Calculated properties

We ran optB88-vdW//rev-vdW-DF2 on the reaction Hf(N(CH3)2)2(NH)* → Hf(N(CH3)2)2N* + H* on Hf/N-terminated HfN(100) (remark: the same calculation in rev-vdW-DF2 missed its lab check; the program warned about an electronic state) and found that its activation barrier from the adsorbed reactant is 1.32 eV.
We ran optB88-vdW//r²SCAN+rVV10 on the reaction [C6H5N]H* + MoO2Br2 → [C6H5N]MoO2Br* + HBr at a full inhibitor layer of aniline (bound by aniline + OH* → C6H6N* + H2O; 4.5 per nm²), less one molecule per cell, on a-Al₂O₃ (7.2 OH/nm²) (A = 1.11 nm² per cell) (remark: not checked against measurements; one patch of a glass that a learned potential made; the slab has a lower form) and found that its transition-state energy (relative to the separated reactants) is 0.32 eV, its activation barrier (from the adsorbed state) is 1.06 eV, its reaction energy (from the separated reactants to the adsorbed products) is -0.17 eV and its reaction energy (from the separated reactants to the separated products) is 0.02 eV.
We ran r²SCAN + T-matrix and Boltzmann transport on an indium substitutional on zirconium in monoclinic O₂Zr (P2₁/c, no. 14) (defects of charge -1 at 1×10²⁰ cm⁻³, 300 K, single-mode relaxation time approximation, no scattering by free electrons or holes) (remark: this method missed its lab check on dopants that give free carriers; the defect's scattering is probably a little low; the host's anharmonic force constants fit less well than usual) and found that its phonon frequency (below which 50% of the heat is carried) is 2.8 THz and its phonon mean free path (below which 50% of the heat is carried) is 26 nm.
When gaseous AsO(OH)2 (name: dihydroxooxoarsenic) is calculated with ωB97X-D3(BJ), the Hirshfeld charge on the As atom is 0.54 e, the Hirshfeld charge on the lone O on the central As is -0.35 e, the least positive Hirshfeld charge on one hydroxo ligand is -0.10 e, the most positive Hirshfeld charge on one hydroxo ligand is -0.09 e, the Hirshfeld spin population on the As atom is 0.40 and the Hirshfeld spin population on the lone O on the central As is 0.41.
When polar orthorhombic ZrO₂ (space group 29) with cation-site Ca at 3.12% and compensating O vacancies on 1.56% of the O sublattice ((001) thin film under +1% epitaxial strain, equal biaxial, one Zr₃₁CaO₆₃ SQS supercell, single-domain, Cartesian 1 along the longest lattice vector of the polar cell, 3 along +P with fluorite as the zero of polarization) is calculated with DFT-PBEsol (remark: not checked against measurements), the piezoelectric constant e33 is -1.68 C/m², the piezoelectric constant e31 is -1.82 C/m², the piezoelectric constant e32 is -1.82 C/m², the piezoelectric constant e15 is -0.35 C/m² and the piezoelectric constant e24 is 0.66 C/m².
When wurtzite GaN with La on 33.3% of the cation sites ((0001) film at -2% biaxial strain, one quasi-random Ga32La16N48 cell) is calculated with DFT (LDA) (remark: not checked against measurements), the static permittivity perpendicular to c (at fixed strain) is 17.76 and the static permittivity along c (at fixed strain) is 19.78.
When the gas-phase reaction between CrO₂Cl₂ and NH₃ yielding the addition product CrO(NH₂)(OH)Cl₂ is calculated with CCSD(T)//ωB97X-D3(BJ) (remark: not checked against measurements; a large T1 diagnostic), the activation enthalpy at 298 K (from separated reactants, singlet path) is 144.3 kJ/mol.
We ran ωB97M-V//ωB97X-D3(BJ) on the gas-phase dissociative ionization e⁻ + Al(NMe2)3 → Al(NMe2)2⁺ + NMe2 + 2 e⁻ (remark: not checked against measurements) and found that its thermochemical threshold energy at 0 K is 10.22 eV.
When the cyclo[CH(SiH)CHCHCHCH] ring adsorbed on Si-terminated IrSi(011) (b < a < c setting) is calculated with r²SCAN+rVV10//rev-vdW-DF2 (remark: the same calculation in rev-vdW-DF2 missed its lab check), the formation energy (against SiH4(g), CH4(g) and H2(g)) is 3.97 eV.
When a Ga atom (neighbours O at 1.87, 1.96, 2.00 and 2.21 Å; nearest metal Zn at 2.86 Å; 1.7 Å from the defect) with the most spin in its sphere at an O vacancy (charge +1; the missing O was bonded to 1 Ga and 2 Zn; nearest metals Ga at 1.7 Å, Zn at 1.9 Å, Zn at 2.3 Å, Ga at 3.0 Å and Ga at 3.5 Å) in Ga-Zn-O in the amorphous phase (Ga:Zn at. ratio 1:2) is calculated with DFT-r2SCAN (remark: a learned potential made the glass; this form is never the stable one in HSE06), the net s spin on the atom (in its PAW sphere) is 0.103 electrons, the net p spin on the atom (in its PAW sphere) is 0.080 electrons and the net d spin on the atom (in its PAW sphere) is 0.006 electrons.
We ran B2GP-PLYP-D3(BJ)//ωB97X-D3(BJ) on SiH(OSiH₃)⁻ formation by electron attachment to gas-phase SiH₂(OSiH₃) with loss of a neutral hydrogen atom (remark: not checked against measurements) and found that its thermochemical threshold energy at 0 K is 1.81 eV.
When a pair made of an aluminum substitutional on gallium and a gallium monovacancy in wurtzite GaN (charge 0, spin 3/2, about Cs symmetry, nucleus: N with 3 Ga at 1.91 to 1.92 Å, 3.49 Å from the atom with the most spin) is calculated with r²SCAN on HSE06 geometries, the quadrupole coupling eQVzz/h of ¹⁴N is 2.80 MHz and the net spin on the atom (in its Voronoi cell) is 0.659 electrons.
We ran r²SCAN ΔSCF on r²SCAN+rVV10 geometries on a C atom (in CH3; bonded to 3 H, and to Ga of the surface) of reacted AlMe3 (split into C2H6Al (on O) and CH3 (on Ga)) on a-InGaZnO₄ (6.9 OH/nm²) (surface coverage 0.86 nm⁻²) (remark: its lab check passed, but had no case like this; one small patch, and a learned potential made the glass; the surface is metastable, as it has a lower form; other products may be lower) and found that its core-level C 1s binding energy (from the vacuum level of the adsorbate-free surface, calibrated to one measured line) is 288.50 eV.
When perovskite-phase BaTiO₃ with 1 scandium and 1 tantalum co-substituted for titanium in every 8 formula units (lowest-energy config. found, stress = 0, SG Cm, pseudocubic a ≤ b ≤ c) is calculated with DFT-PBEsol (remark: not checked against measurements; the cell is polar, so this may be a frozen ferroelectric's response; includes local shifts around the defects), the ionic polarization from formal charges is 18.7 μC/cm².
When an O vacancy near the interface of monoclinic HfO2(001) on amorphous SiO2 (2.5 Å into the monoclinic HfO2 from interface 1, at a site bonded to 4 Hf) is calculated with TASK (remark: one site in one model; the same calculation in HSE06 missed its lab check), the transition level above valence band of monoclinic HfO2 (+2/0) is 3.35 eV, the transition level above valence band of monoclinic HfO2 (0/-1) is 4.77 eV and the transition level above valence band of monoclinic HfO2 (-1/-2) is 5.16 eV.
We ran r²SCAN+rVV10 on the reaction GeH2(g) + H* → GeH3* (insertion in a surface bond) at a surface Ge atom on Ge(110)-H surface (A = 1.36 nm² per surface cell) and found that its Ge-Ge distance at the transition state (a bond that the reaction forms) is 2.73 Å, its Ge-H distance at the transition state (a bond that the reaction forms) is 1.56 Å, its Ge-H distance at the transition state (a bond that the reaction breaks) is 2.21 Å and its lower bound on the transition state's imaginary frequency is 345 cm-1.
We ran r²SCAN ΔSCF on r²SCAN+rVV10 geometries on a C atom (bonded to H and 2 C, and to Ir of the surface; one of 4 alike) of intact adsorbed benzotriazole on clean Ir(111) (surface coverage 0.98 nm⁻²) (remark: not checked against measurements) and found that its core-level C 1s binding-energy shift (relative to C bonded to H and 2 C in gaseous benzotriazole, 1.38 and 1.41 Å from its heavy neighbours, after adding the adsorbate-free surface's work function) is -0.54 eV, its initial-state part of the C 1s shift (relative to C bonded to H and 2 C in gaseous benzotriazole, 1.38 and 1.41 Å from its heavy neighbours, after adding the adsorbate-free surface's work function) is 2.14 eV and its final-state (screening) part of the C 1s shift (relative to C bonded to H and 2 C in gaseous benzotriazole, 1.38 and 1.41 Å from its heavy neighbours, after adding the adsorbate-free surface's work function) is -2.68 eV.
We ran DFT-HSE06 on cation–anion codoped Pca2₁ HfO₂ (La on 3.12% of cation sites, F on 1.56% of anion sites) (stress-free, one Hf₃₁LaO₆₃F SQS, monodomain, 1 = long axis, 3 = polarization direction with fluorite as the nonpolar reference) (remark: not checked against measurements) and found that its elastic constant C44 is 96 GPa, its elastic constant C55 is 88 GPa and its elastic constant C66 is 130 GPa.
When HF₂⁻-mediated Si–Si scission of SiH(GeH₃)₂-SiH₃ (a cluster representing SiGe) in aqueous medium (3 extra explicit H2O, [etchant] = 1 M, second alternative to the lowest path found, associative) is calculated with r²SCAN-D4/SMD//B3LYP-D4 (remark: this method missed its lab check), the Gibbs energy barrier at 25 °C (largest rise from the reactants or any minimum reached first) is 117.6 kJ/mol.
We ran HISS on a doubly H-occupied O vacancy in amorphous indium gallium zinc oxide (In:Ga:Zn = 2:1:1) (remark: a learned potential made the glass; not checked against measurements) and found that its standard deviation over sites of the lowest single-hop barrier (charge 0, H moves among the metals) is 0.29 eV and its standard deviation over sites of the lowest single-hop barrier (charge 0, from two H on metals to one H on metal and a hydroxyl) is 0.52 eV.
We ran r²SCAN+rVV10 on initially bare W(110), after adsorbing 28.3 F per nm² (0.85 nm² cell) (remark: a rebuilt layer, which a real surface needn't reach; this method missed its lab check on level shifts) and found that its work function is 5.58 eV and its change in work function from the unmodified surface is 0.65 eV.
We ran r²SCAN+rVV10 on C-doped t-ZrO₂ (P42/nmc, 6.25% C on cation sites) (fully relaxed Zr₃₀C₂O₆₄ supercell, one special quasi-random structure) (remark: not checked against measurements; the tetragonal cell is distorted, and is tetragonal only on average) and found that its Hill bulk modulus is 179 GPa and its Hill shear modulus is 59 GPa.
We ran r²SCAN+rVV10//rev-vdW-DF2 on the reaction CH2CC* → CHCC* + H* on Si-terminated Mo5Si3(110) (remark: the same calculation in rev-vdW-DF2 missed its lab check) and found that its activation barrier from the adsorbed reactant is 1.14 eV.
When a Cl atom (in ClIn; bonded to In) of reacted InCl3 (split into ClIn (on Rh) and 2 × Cl (on Rh)) on clean Rh(111) (surface coverage 1.01 nm⁻²) is calculated with PBEsol ΔSCF on r²SCAN+rVV10 geometries (remark: not checked against measurements; other products may be lower; a charge-transfer final state, so the main line may lie higher), the core-level Cl 2p3/2 binding-energy shift (relative to Cl bonded to In in gaseous InCl3, after adding the adsorbate-free surface's work function) is -2.67 eV.